Calculated properties

| crystal | system | functional | remark | Cl-Hf distance in the product between the atoms that were meant to bond [Å] |
|---|---|---|---|---|
| fluorinated m-HfO2(-111) with 18.3 F/nm² | ligand transfer F* + SiHCl(CH3)2 → Cl* + SiHF(CH3)2, which hands Cl to a top Hf atom (originally bonded to 5 F and 3 O), 1.31 nm² surface cell | r2SCAN+rVV10 | the ligand ends on another atom; the starting site has a lower form; the surface is metastable, as it has a lower form | 4.29 |